DFT results

Calculations on Ba1 Mo1 O6 W1 (No. 149) with MACE-MPA-0 (machine-learned potential) yield an elastic Debye temperature of 274.6 K.
Calculations on the point defect I_Se (site 3 of 4) in Se8 V1 W3 (No. 187) (1 out of 24) with rev-vdW-DF2 yield a density of states within about 0.4 eV of the Fermi level of 0.245 states/eV per atom, a spin polarisation near the Fermi level of -13.60 %, a net spin moment of the cell of 1.919 μB and a largest spin moment on one atom of 0.623 μB.
Calculations on the Ge1 O6 Si2 (0 0 1) surface (No. 15) (t_film = 9.0 Å) with r2SCAN yield a surface energy of 1.98 J/m².
With PET-OMat-S (machine-learned potential), we obtain for the point defect Ga_Si (8-fold site) in Ba1 Pd6 Si4 (No. 187) (1 out of 12) a substitution energy of -0.18 eV.
With LDA (VWN), we obtain for a (001) slab of Ca1 In2 Pd1 (approximately 8 Å thick, with Sn on the outermost In sites) a calculated band gap of 0.00 eV.
With PBEsol+DMFT, we obtain for the Co4 Ta1 Ti5 (1 1 0) surface (No. 123) (t_film = 4.2 Å) a largest lasting moment of a d shell in the paramagnet of 0.138 μB, a largest instantaneous moment of a d shell of 1.639 μB and a mass enhancement of the quasiparticles of 1.235.
With HSE06, we obtain for the (100) surface of RbNaO (P4/nmm) (6.1 Å film) a calculated smallest direct gap of 1.806 eV.
With PET-OMat-S (machine-learned potential), we obtain for the Al1 Pt5 Zn2 (1 0 0) surface (No. 55) (t_film = 8.1 Å) a surface energy of 1.64 J/m².
With r2SCAN+rVV10+SOC, we obtain for Ge3 Mo12 Pt1 (No. 47) a density of states within about 0.4 eV of the Fermi level of 0.505 states/eV per atom.
With HSE12, we obtain for the point defect C_O in Cu6 In1 O8 (No. 225) (12.5% C-doped) a density of states within about 0.4 eV of the Fermi level of 0.286 states/eV per atom.
With r2SCAN+SOC, we obtain for HfZr3Mo2Si4 (Amm2) a formation energy of -0.84 eV per atom.
With mBEEF, we obtain for the point defect Vac_Sr (q = 0) (site 4 of 5) in Ca1 Mg1 Sr14 (No. 123) (32 atoms/cell) a density of states within about 0.4 eV of the Fermi level of 1.173 states/eV per atom.
Calculations on the point defect Zn_i (q = 0) in Al2 N8 Zn3 Zr3 (No. 8) (32-atom supercell, elemental reference states) with PBEsol yield a formation energy of 2.69 eV.
With HSE06, we obtain for the point defect Ge_Si (8-fold site) in Nb5 Si4 (No. 193) (1 out of 16) a substitution energy of 0.68 eV.
With BLYP, we obtain for the point defect Vac_N (q = 0) (next to 1 In and 5 Sc) in In1 N7 Sc6 (No. 148) (28-atom supercell, elemental reference states) (remark: doubtful: it includes the strain energy of another functional's geometry) a formation energy of 2.65 eV.
Calculations on the Ca2 In2 N1 Sr2 (1 1 0) surface (No. 141) (t_film = 9.1 Å) with r2SCAN yield a mean distance to the nearest neighbour of 2.555 Å, a distance between the film's outermost nuclei of 8.118 Å and a shortest distance between two atoms of 2.165 Å.